Computed values

monoclinic Cd7MgSe6Te2 (No. 5), substitutional As impurity at the Se site (As_{Se}) (site 2 of 3), 1 in 18 by r2SCAN+D3(BJ) → substitution energy 2.46 eV
VPd6Cu5 (Cmmm), (010) surface, 17.5 Å film by HSE12s → calculated band gap 0.00 eV
rhombohedral Zn3Mg2Se4Te (No. 160) by r²SCAN → energy of formation -0.97 eV per atom
trigonal YLa5O9 (No. 157), substitutional Ca impurity at the La site (Ca_{La}) (7-fold site), 1 in 10 by PBEsol → calculated widest gap near the Fermi level 3.917 eV, calculated gap between filled and empty levels 0.000 eV
Ti2NbRh2Cu2Al (Pmm2) by LDA (remark: doubtful: it includes the strain energy of another functional's geometry) → energy of mixing from Ti3Rh2Cu2Al and Nb3Rh2Cu2Al in the Pmm2 structure -0.007 meV/atom
cubic CrAsTe (No. 198), (001) slab, 9.4 Å film by HSE06 → net moment 1.00 μB per atom
HfPb5O8 (P1), middle pair by HSE06 (remark: doubtful: the reference from which the result counts may be unsound) → interaction energy of the pair (negative for attraction) 2.404 eV
Zn3Tl2Se6 (R3) by r²SCAN → calculated band gap 0.47 eV